Simulation summary

1. CaRhBN (P4/nmm): r2SCAN nearest neighbours (B–N) 1.38 Å, nearest neighbours (Rh–B) 2.25 Å, nearest neighbours (Ca–N) 2.39 Å